Simulation summary

Calculations on CrFe3 (P-6m2) with DFT (PBEsol) (remark: without LO-TO splitting) yield a highest optical phonon frequency at Γ of 297 cm-1.
With rVV10, we obtain for Ge₄H₆Cl₁₀Si₄ (#2) (remark: without LO-TO splitting) a highest optical phonon frequency at Γ of 2076 cm-1.
Calculations on BaSrRhSi (R3m) with PET-OMat-S (machine-learned potential) (remark: without LO-TO splitting) yield a highest optical phonon frequency at Γ of 304 cm-1.
With SevenNet-0 (machine-learned potential), we obtain for HfFeGa₂ (#63) (remark: without LO-TO splitting) a highest optical phonon frequency at Γ of 239 cm-1.